We ran DFT-r2SCAN on a dilute Al solute in HfGe (space group Pnma) and found that its solution energy of Al relative to its pure element is 0.09 eV, its ΔH_sol(Al) at saturation is 0.44 eV and its change in crystal volume on incorporating a single aluminum impurity is 0.8 Å3.
We ran DFT-r2SCAN on the CuSb3Zr5(21-30) surface (space group #193) and found that its E_surf is 1.43 J m-2.
We ran r2SCAN+rVV10 on the Ca2CuPd3(12-32) surface (space group #166) and found that its work function is 3.46 eV.
When the Na4O4Pb(011) surface (space group #2) is calculated with r2SCAN+rVV10, the E_surf is 0.64 J m-2.
When β-Na2NpO4 is calculated with r2SCAN+U, the volume is 14.2 Å^3/atom.
We ran the study of a defect (r2SCAN+rVV10, against HSE06's band edges) on As on Se's site in 2H-WSe2 (space group P63/mmc) and found that its formation energy of the defect with the Fermi level at mid-gap, under growth conditions that favour it is 0.25 eV.
We ran RPBE on HPt10Sr2 (space group #35) and found that its DFT-RPBE adsorption energy E_ads of H is -0.70 eV.
When Ba24Ge7WO40 (space group I-4m2) is calculated with r2SCANh, the density ρ is 6.14 g/cc and the energy relative to competing phases is 40 meV per atom.